compound & case & theory & remark & result \\
\hline
gas-phase reaction WF6 + Si(OSiH3)3 → WF5 + SiF(OSiH3)3 & second reactant: a molecular model of an E′ centre, which is a threefold Si with an unpaired electron; surface modeled: silica & CCSD(T)//ωB97X-D3(BJ) & not checked against measurements; strong spin-orbit coupling is left out & ΔH_rxn at 298 K -193.4 kJ mol⁻¹ \\
the gas-phase silylation SiH3I + SiH4 → Si2H6 + HI & - & ωB97M-V//ωB97X-D3(BJ) & not checked against measurements & ΔH_rxn at 298 K 79.2 kJ mol⁻¹; Δ_rG(100 °C, 1 bar) 77.4 kJ mol⁻¹; Δ_rG(200 °C, 1 bar) 76.7 kJ mol⁻¹; Δ_rG(300 °C, 1 bar) 75.8 kJ mol⁻¹; Δ_rG(400 °C, 1 bar) 74.7 kJ mol⁻¹ \\
gas-phase ligand exchange Cu(Me-amd) + Al(CH3)3 → Cu(CH3) + Al(Me-amd)(CH3)2 & Me-amd: N,N'-dimethylacetamidinate & CCSD(T)//ωB97X-D3(BJ) & not checked against measurements & ΔH_rxn at 298 K -116.0 kJ mol⁻¹ \\
formation of RhHCl2(PF3) from RhCl(PF3) and HCl by gas-phase oxidative addition & - & CCSD(T)//ωB97X-D3(BJ) & the same calculation in ωB97M-V missed its lab check on transition metals' reaction enthalpies & ΔH_rxn at 298 K -133.1 kJ mol⁻¹ \\
gas-phase reaction MoCl4 → MoCl3 + Cl & - & ωB97M(2)//PBE0-D3(BJ) & - & enthalpy of reaction at 298 K 331.5 kJ mol⁻¹ \\
gas-phase reaction IrCl(PF3)2 + NH3 → Ir(NH2)(PF3)2 + HCl & - & ωB97M(2)//PBE0-D3(BJ) & not checked against measurements & enthalpy of reaction at 298 K 54.3 kJ mol⁻¹ \\
gas-phase reaction InH2(NEtMe) → InH3 + MeN=CHMe & - & PBE0-D3(BJ) & not checked against measurements & enthalpy of reaction at 298 K 98.4 kJ mol⁻¹; reaction entropy ΔS_r (298 K, 1 bar) 153 J/(mol K) \\
gas-phase reaction NbF5 → NbF4 + F & - & RPBE//PBE0-D3(BJ) & not checked against measurements & enthalpy of reaction at 298 K 513.3 kJ mol⁻¹ \\
reaction SiHCl3(g) + SiH4(g) → SiH3SiCl3(g) + H2(g) & - & CCSD(T)//ωB97X-D3(BJ) & not checked against measurements & ΔH_rxn at 298 K 13.4 kJ mol⁻¹ \\
reaction Ti(CH3)Cl3(g) + Si2H6(g) → Ti(SiH3)Cl3(g) + SiH3CH3(g) & - & PBE0-D3(BJ)//ωB97X-D3(BJ) & not checked against measurements & ΔH_rxn at 298 K 6.3 kJ mol⁻¹ \\
gas-phase reaction Ta(nPr)F4 → TaHF4 + propene & - & r²SCAN-D4//PBE0-D3(BJ) & not checked against measurements & enthalpy of reaction at 298 K 136.0 kJ mol⁻¹ \\
gas-phase reaction Cu(OMe) → CuH + HCHO & - & PBE0-D3(BJ) & not checked against measurements & enthalpy of reaction at 298 K 77.6 kJ mol⁻¹; reaction entropy ΔS_r (298 K, 1 bar) 129 J/(mol K) \\
gas-phase reaction HfI4 + Si(O)(OSiH3)2 → Hf(OSiI(OSiH3)2)I3 & second reactant: a molecular model of a silanone, which is an Si=O; surface modeled: silica & ωB97M-V//ωB97X-D3(BJ) & not checked against measurements & ΔH_rxn at 298 K -297.4 kJ mol⁻¹; Δ_rG(100 °C, 1 bar) -233.4 kJ mol⁻¹; Δ_rG(200 °C, 1 bar) -215.6 kJ mol⁻¹; Δ_rG(300 °C, 1 bar) -197.9 kJ mol⁻¹; Δ_rG(400 °C, 1 bar) -180.3 kJ mol⁻¹ \\
the gas-phase reaction H2O + cyclo[OSiH2OSiH2OSiH2] → HOSiH2OSiH2OSiH2OH & second reactant: a molecular model of a siloxane ring of three Si; surface modeled: silica & PBE0-D3(BJ)//ωB97X-D3(BJ) & not checked against measurements & ΔH_rxn at 298 K -22.1 kJ mol⁻¹ \\
gas-phase oxidative addition Ru(cymene) + H2O → RuH(cymene)(OH) & cymene: p-cymene & PBE0-D3(BJ)//ωB97X-D3(BJ) (ωB97X-V for some structures) & the same calculation in ωB97M-V missed its lab check on transition metals' reaction enthalpies & ΔH_rxn at 298 K -158.5 kJ mol⁻¹ \\
the gas-phase reaction CH3Cl → CH3 + Cl & - & ωB97M-V//PBE0-D3(BJ) & - & enthalpy of reaction at 298 K 353.4 kJ mol⁻¹ \\
gas-phase reaction Al(N(CH3)2)2(MeCp) → Al(N(CH3)2)(CH3N)(MeCp) + CH3 & - & rev-vdW-DF2//PBE0-D3(BJ) & not checked against measurements & enthalpy of reaction at 298 K 338.1 kJ mol⁻¹ \\
gas-phase reaction Rh(CH2CHCHCH2)Cp → Rh(CH2CHCHCH)Cp + H & - & r²SCAN+rVV10//PBE0-D3(BJ) & not checked against measurements & enthalpy of reaction at 298 K 393.4 kJ mol⁻¹ \\
the gas-phase reaction HfCpCl3 + Si(OH)(CH3)(OSiH3)2 → Hf(OSi(CH3)(OSiH3)2)CpCl2 + HCl & second reactant: a molecular model of a silanol beside a methyl; surface modeled: a low-k organosilicate & r²SCAN-D4//ωB97X-D3(BJ) & not checked against measurements & ΔH_rxn at 298 K -8.8 kJ mol⁻¹ \\
the gas-phase oxidative addition Ru(cymene) + HI → RuH(cymene)I & cymene: p-cymene & PW6B95-D3(BJ)//ωB97X-D3(BJ) (ωB97X-V for some structures) & the same calculation in ωB97M-V missed its lab check on transition metals' reaction enthalpies & ΔH_rxn at 298 K -274.6 kJ mol⁻¹ \\
gas-phase reaction Si(NEt2)4 + H2S → Si(NEt2)3(SH) + HNEt2 & - & r²SCAN-D4//PBE0-D3(BJ) & not checked against measurements & enthalpy of reaction at 298 K -8.8 kJ mol⁻¹ \\
the gas-phase reaction Ti(NHtBu)(OMe)3 → Ti(NH2)(OMe)3 + Me2C=CH2 & - & ωB97M-V//PBE0-D3(BJ) & not checked against measurements & enthalpy of reaction at 298 K 70.9 kJ mol⁻¹; Δ_rG (298 K, 1 bar) 15 kJ mol⁻¹; Δ_rG (500 K, 1 bar) -25 kJ mol⁻¹; Δ_rG (700 K, 1 bar) -65 kJ mol⁻¹ \\
gas-phase reaction ZnH(OiPr) → ZnH(OH) + propene & - & r²SCAN-D4//PBE0-D3(BJ) & not checked against measurements & enthalpy of reaction at 298 K 60.7 kJ mol⁻¹ \\
gas-phase reaction In(NEtMe)3 → InH(NEtMe)2 + MeN=CHMe & - & CCSD(T)//PBE0-D3(BJ) & not checked against measurements & enthalpy of reaction at 298 K 69.8 kJ mol⁻¹ \\